tetragonal SnZrBa<sub>2</sub>O<sub>6</sub> in P4/mmm / LAK (remark: doubtful) / hole effective mass (harmonic mean over directions): 1.273 m₀